Computed values

| Crystal | Method | Remark | ΔHr at 298 K [eV] |
|---|---|---|---|
| the reaction Ir(EtCp)(CO)2(g) → Ir(s) + cyclo[C(CHCH3)CHCHCHCH](g) + 2 CO(g) + 1/2 H2(g) | ωB97M-V with measured sublimation enthalpies | this method missed its lab check | 1.91 |
| reaction Ti(N(CH3)2)3Cp(g) + Al(C2H5)3(g) → TiAl(s) + 7 C2H4(g) + 3 HCN(g) + 7/2 H2(g) | CCSD(T) with measured sublimation enthalpies and rev-vdW-DF2's formation energy of the solid | - | 9.35 |